Computed values

formula  symmetry  case  functional  result
HfNbSi2C4  P3m1  -  DFT (PBEsol)  softest optical mode frequency at q = 0 (negative if unstable) 49.65 cm^-1
tetragonal Ta3Pd2  I4/mmm  (001)-plane biaxial strain: -1%  SevenNet-0 (machine-learned potential)  softest optical mode frequency at q = 0 (negative if unstable) 75.71 cm^-1
hexagonal CsAcSe2  P63/mmc  -  DFT (PBEsol)  softest optical mode frequency at q = 0 (negative if unstable) 26.31 cm^-1; ε∞ (isotropic average) 5.105; isotropically averaged refractive index n(λ → ∞) 2.259; birefringence Δn (ne − no) -0.177
cubic ZrNH  F-43m  -  DFT (PBEsol)  softest optical mode frequency at q = 0 (negative if unstable) 351.7 cm^-1